DFT results

Calculations on a sheet of AgGaP2S6 in C2 (1 ML) with DFT (LDA) yield a harmonic average of the effective mass of holes over crystal directions of 0.712 m₀. Calculations on Cs2Na4CuAgO4 in Cmmm with rSCAN (remark: doubtful) yield a harmonic average of the effective mass of holes over crystal directions of 3.124 m₀. Calculations on K4NiPdTe4 in C2/m with HSE12 yield a harmonic average of the effective mass of holes over crystal directions of 0.465 m₀. With LAK, we obtain for MgZrTiO5 in C2/m (remark: doubtful) a harmonic average of the effective mass of holes over crystal directions of 1.755 m₀. With DFT-r2SCAN, we obtain for CaPb2Te3 in P-3m1 a harmonic average of the effective mass of holes over crystal directions of 0.208 m₀. With WC, we obtain for InAl4P3Sb2 in R3m a harmonic average of the effective mass of holes over crystal directions of 0.227 m₀. With DFT-r2SCAN, we obtain for Ga2AlAsTe2S in Cm a harmonic average of the effective mass of holes over crystal directions of 0.373 m₀, a Voigt–Reuss–Hill shear modulus of 25.66 GPa, an isotropic Young's modulus in the Voigt–Reuss–Hill (VRH) scheme of 63.02 GPa, an alloy formation enthalpy from the Cm parent compounds Ga2AlAsTe3 and Ga2AlAsS3 of -16.19 meV per atom, a Voigt-Reuss-Hill Poisson ratio ν_VRH of 0.228 and an isotropic aggregate VP of 3.967 km/s. With TASK, we obtain for LiBa3SrBi3O12 in R-3m (remark: doubtful) a harmonic average of the effective mass of holes over crystal directions of 1.289 m₀.